Simulation summary

compound & symmetry & theory & magnetization M [μB/atom] \\
\hline
aurous bromide (AuBr) & P4$_2$/ncm, No. 138 & HSE06+D3 & 0.00 \\
3R β-CuSCN & R3m & r2SCAN+D4 & 0.00 \\
KB$_4$N$_4$ & P$\bar{6}$m2, No. 187 & DFT (r2SCAN) & 0.00 \\
Sn$_4$IrNa & I4/mcm, No. 140 & DFT (r2SCAN) & 0.00 \\
RuVNb$_2$ & P4/mmm, No. 123 & DFT (PBE) & 0.00 \\
Mo$_3$Zr$_3$BP$_2$ & P$\bar{6}$2m, No. 189 & DFT (r2SCAN) & 0.00 \\
BeCu$_2$Cl$_4$ & I$\bar{4}$2m, No. 121 & DFT (r2SCAN) & 0.00 \\
orthorhombic palladium diselenide & Pbca, No. 61 & r2SCAN+rVV10 & 0.00 \\
Cs$_2$SeBr$_2$Cl$_4$ & I4/mmm, No. 139 & r2SCAN+rVV10 & 0.00 \\
PdZnBi$_2$O$_6$ & R3, No. 146 & DFT (r2SCAN) & 0.00 \\
Sb$_2$S$_2$BrCl & Pmn2$_1$, No. 31 & HSE06+D3 & 0.00 \\
CaHfS3 & Pnma & DFT (r2SCAN) & 0.00 \\
PtNaSi$_3$ & I4mm, No. 107 & DFT (r2SCAN) & 0.00 \\
Zn$_2$Ni$_3$Ca & Cmmm, No. 65 & DFT (r2SCAN) & 0.00 \\
Ni2Cu2Al & I4/mmm & DFT (r2SCAN) & 0.00 \\
Pt$_2$SrSi$_2$ & I4/mmm, No. 139 & DFT (PBEsol) & 0.00 \\